DFT results

With r2SCAN, we obtain for CoFeP6 (C2/m, No. 12) (remark: metallic, and in good metals electrons carry most of the heat) a K/G of 1.26, a P-wave velocity V_P of 8.33 km s⁻¹, a transverse speed of sound of 5.18 km s⁻¹, a mean sound speed of 5.71 km s⁻¹, a Debye temperature T_D of 697 K and a κ_min of 1.8 W/(m K).
With r2SCAN, we obtain for Nb5Ti5Si6 (Amm2, No. 38) an imaginary part of the interband dielectric function at 3 eV of 15 and an imaginary part of the interband dielectric function at 5 eV of 9.8.
With r2SCAN, we obtain for Ge5Se4S (C2/m) a rigidity modulus of 49.3 GPa, an elastic modulus of 117 GPa, a Poisson's ratio ν of 0.19, a mass per unit volume of 5.44 g/cm3, a bulk modulus of 62.8 GPa and a universal anisotropy index (5G_V/G_R + K_V/K_R − 6) of 0.96.
With r2SCAN, we obtain for Sc4SnCBi (Cmcm) a R(450 nm) of 43 %, a R(550 nm) of 44 %, a R(633 nm) of 45 % and a R(650 nm) of 45 %.
With r2SCAN, we obtain for GaRhCoMg (F-43m, No. 216) an imaginary part of the interband dielectric function at 3 eV of 8.5 and an imaginary part of the interband dielectric function at 5 eV of 8.9.
With r2SCAN+rVV10, we obtain for Bi4Zn3Ba2 (Cmce, No. 64) a Zn–Bi nearest-neighbor distance of 2.79 Å and a Ba–Bi nearest-neighbor distance of 3.50 Å.
Calculations on TiUBiO6 (P-31c, No. 163) with r2SCAN+U yield an in-plane (ab) hole effective mass of 35 m₀ and a hole effective mass along c of 38 m₀.
With r2SCAN+U, we obtain for FeLi2P2O7 (C2/c, No. 15) a m*_DOS (electrons) of 35 m₀, an effective conduction band density of states (300 K) of 5.1e+21 cm⁻³, an energy offset of the next same-spin conduction band of 0.75 eV, a hole density-of-states effective mass of 27 m₀, a N_v at 300 K of 3.5e+21 cm⁻³ and a separation of the two highest valence bands in the VBM spin channel of 0.61 eV.
Calculations on Pu2TlRb3O9 (P-3m1, No. 164) with r2SCAN+U yield an electron occupation of the 6d subshell per plutonium atom of 1.7, a band center ε_6d − E_VBM of occupied Pu states of -3.87 eV, an electron occupation of the 5f subshell per plutonium atom of 4.7, a band center ε_5f − E_VBM of occupied Pu states of -2.69 eV, an electron occupation of the 2p subshell per oxygen atom of 4.6 and a band center ε_2p − E_VBM of occupied O states of -2.77 eV.
Calculations on Ca5Ge2Te2 (Cmce, No. 64) with r2SCAN+rVV10 yield a V_zz(Ge) of 14.8 ×10²¹ V/m², an asymmetry parameter of the electric field gradient at Ge of 0.01, an abs(C_Q) for Ge of 70.3 MHz, a max. NQR freq. (Ge) of 11.7 MHz, a V_zz(Te) of 4.70 ×10²¹ V/m² and an asymmetry parameter of the electric field gradient at Te of 0.96.
Calculations on BaNi3As2 (C2/m) with r2SCAN yield an electron occupation of the 4p subshell per arsenic atom of 4.1 and a band center ε_4p − E_F of occupied As states of -3.98 eV.
With r2SCAN, we obtain for Ni6GaGe (P4/mmm) (remark: metallic, and in good metals electrons carry most of the heat) a K/G of 2.07, a P-wave velocity V_P of 6.08 km s⁻¹, a transverse speed of sound of 3.29 km s⁻¹, a mean sound speed of 3.68 km s⁻¹, a Debye temperature T_D of 491 K and a κ_min of 1.4 W/(m K).
With r2SCAN, we obtain for Tm6BaGe7O24 (P21/m, No. 11) an E(VB) − E(VB−1) of 0.00 eV.
Calculations on La3WO9B (P63, No. 173) with r2SCAN yield an electron occupation of the 5d subshell per lanthanum atom of 1.1, a band center ε_5d − E_VBM of occupied La states of -2.51 eV, an electron occupation of the 4f subshell per lanthanum atom of 0.2, a band center ε_4f − E_VBM of occupied La states of -1.46 eV, an electron occupation of the 5d subshell per tungsten atom of 3.0 and a band center ε_5d − E_VBM of occupied W states of -3.95 eV.
Calculations on IrNi4Y2As3 (P-4m2, No. 115) with r2SCAN yield an average QTAIM atomic volume of Y of 14.6 Å³, an average QTAIM atomic volume of Ni of 13.0 Å³, an average QTAIM atomic volume of Ir of 20.3 Å³ and an average QTAIM atomic volume of As of 18.5 Å³.
With r2SCAN, we obtain for Tl3TeO3F3 (R3m) a formation energy per atom of -1.49 eV atom⁻¹.
Calculations on Pa2CaS6 (P-31m, No. 162) with r2SCAN+rVV10 yield a cell volume per atom of 26.9 A^3/atom.
With r2SCAN, we obtain for InPbTlF6 (Imma, No. 74) an average Bader charge of Tl of 0.92 e, an average Bader charge of Pb of 1.62 e, an average Bader charge of In of 2.18 e and an average Bader charge of F of -0.79 e.
With r2SCAN, we obtain for InClF2 (P42/mnm, No. 136) a cell volume per atom of 17.7 A^3/atom.
Calculations on RhSbS3 (Pnma) with r2SCAN yield an electron occupation of the 4d subshell per rhodium atom of 7.8, a band center ε_4d − E_VBM of occupied Rh states of -2.78 eV, an electron occupation of the 5s subshell per antimony atom of 1.8, a band center ε_5s − E_VBM of occupied Sb states of -8.71 eV, an electron occupation of the 5p subshell per antimony atom of 2.4 and an electron occupation of the 3p subshell per sulfur atom of 4.5.
Calculations on In3RhMg4 (P4/mmm, No. 123) with r2SCAN yield a ρλ along the worst axis of 11.4 ×10⁻¹⁶ Ω m².
Calculations on (CH3NH3)2KRuBr6 (P-3m1) with r2SCAN+rVV10 yield a formation energy per atom of -0.53 eV atom⁻¹.
With r2SCAN, we obtain for AuPd2Fe (P4/mmm, No. 123) a magnitude of the Fe spin magnetic moment with spin-orbit coupling of 3.57 Bohr magnetons.
Calculations on GaIn2Na3O6 (C2/m, No. 12) with r2SCAN yield an E(VB) − E(VB−1) of 0.00 eV.
With r2SCAN, we obtain for Ti4FeRh5 (P4/mmm) an imaginary part of the interband dielectric function at 0.5 eV of 54, an imaginary part of the interband dielectric function at 0.75 eV of 40, an imaginary part of the interband dielectric function at 1 eV of 30, an imaginary part of the interband dielectric function at 1.25 eV of 23, an imaginary part of the interband dielectric function at 1.5 eV of 21 and an imaginary part of the interband dielectric function at 2 eV of 19.
With r2SCAN, we obtain for AgLa2S4 (P21/c, No. 14) a cell volume per atom of 23.2 A^3/atom.
Calculations on cesium neodymium tetraphosphate (CsNdP4O12) (P21, No. 4) with r2SCAN yield a bulk modulus K of 51 GPa.
Calculations on CaYCuSi3 (Fmmm) with r2SCAN yield an imaginary part of the interband dielectric function at 3 eV of 12 and an imaginary part of the interband dielectric function at 5 eV of 8.6.
With r2SCAN+rVV10, we obtain for CeNaSeS (R3m, No. 160) a V_zz(S) of -0.21 ×10²¹ V/m², an asymmetry parameter of the electric field gradient at S of 0.00, an abs(C_Q) for S of 0.351 MHz and a max. NQR freq. (S) of 0.175 MHz.
With r2SCAN, we obtain for Al2Mn2YC (P4/mmm, No. 123) a cell volume per atom of 15.2 A^3/atom.
Calculations on L12 Pt3Y with r2SCAN yield an average QTAIM atomic volume of Y of 12.1 Å³ and an average QTAIM atomic volume of Pt of 18.9 Å³.
Calculations on Rb2Zn5As4 (Cmcm) with r2SCAN yield an elastic stiffness C44 of 23.0 GPa, an elastic stiffness C55 of 29.6 GPa and an elastic stiffness C66 of 30.0 GPa.